Calculated properties

Cr3MnS4 [P2/m, #10]; PET-OMat-S (machine-learned potential) (remark: not the ground state); lowest zone-center optical phonon frequency (negative if imaginary): 90.35 1/cm
Al2O3 (alumina) [R3m, #160], -2.4% uniaxial strain along [0001]; PET-MAD-S 1.6+D3(BJ) (machine-learned potential); lowest zone-center optical phonon frequency (negative if imaginary): 242.0 1/cm